Simulation summary

Calculations on C<sub>14</sub>H<sub>28</sub>Cu<sub>2</sub>O<sub>20</sub> (P-1) with r2SCAN+rVV10 yield a second-order elastic constant C<sub>11</sub> of 54.1 GPa, a second-order elastic constant C<sub>12</sub> of 27.1 GPa, a second-order elastic constant C<sub>13</sub> of 20.0 GPa, a second-order elastic constant C<sub>22</sub> of 53.1 GPa, a second-order elastic constant C<sub>23</sub> of 29.9 GPa and a second-order elastic constant C<sub>33</sub> of 66.8 GPa.

Calculations on ZnGeF4 (C2/c) with r2SCAN + spin-orbit coupling yield a r²SCAN energy gap with spin-orbit interaction of 3.18 eV.